Computed values

a-InGaO (In:Ga = 1:2), Ga atom (bonded to 5 O at 1.84 to 2.17 Å), defect-free, quenched sample 6 by LAK on r2SCAN geometries (remark: such values missed their lab check; a learned potential made the glass) → quadrupole coupling C_Q of ⁷¹Ga -12.2 MHz
amorphous In-Ga-Zn oxide (In:Ga:Zn = 1:4:1), Ga atom (bonded to 4 O; 2.35 Å from the defect) at interstitial H (charge -1; as a hydroxyl; nearest metals Ga at 2.3 Å, Ga at 2.4 Å, Ga at 2.6 Å, Ga at 2.7 Å and Ga at 2.8 Å) by DFT-r2SCAN (remark: such values missed their lab check; a learned potential made the glass; metals trap two of the electrons, and in HSE06 such forms are almost never as stable as charge +1; includes a lasting rearrangement of the glass) → quadrupole coupling C_Q of ⁷¹Ga 22.1 MHz, field-gradient asymmetry η 0.26
amorphous Ga2O3, Ga atom (bonded to 4 O; 3.15 Å from the defect) at an O vacancy (charge +2; the missing O was bonded to 2 Ga; nearest metals Ga at 2.5 Å, Ga at 2.9 Å, Ga at 3.2 Å, Ga at 3.4 Å and Ga at 3.6 Å) by HSE06 on r2SCAN geometries (remark: such values missed their lab check; a learned potential made the glass; includes a lasting rearrangement of the glass) → quadrupole coupling C_Q of ⁷¹Ga 25.7 MHz
amorphous Ga-Zn oxide (Ga:Zn = 5:1), Ga atom (bonded to 5 O; 2.10 Å from the defect) at an O vacancy (charge 0; the missing O was bonded to 3 Ga; nearest metals Ga at 1.6 Å, Ga at 1.7 Å, Ga at 2.1 Å, Zn at 2.8 Å and Ga at 3.0 Å) by HSE06 on r2SCAN geometries (remark: such values missed their lab check; a learned potential made the glass) → quadrupole coupling C_Q of ⁷¹Ga 9.9 MHz
amorphous Ga-Zn oxide (Ga:Zn = 2:1), Ga atom (bonded to 4 O; 3.81 Å from the defect) at interstitial H (charge -1; as a hydroxyl; nearest metals Ga at 2.4 Å, Zn at 2.5 Å, Ga at 2.7 Å, Zn at 2.8 Å and Ga at 2.9 Å) by DFT-r2SCAN (remark: such values missed their lab check; a learned potential made the glass; metals trap two of the electrons; includes a lasting rearrangement of the glass) → quadrupole coupling C_Q of ⁷¹Ga -17.3 MHz, field-gradient asymmetry η 0.71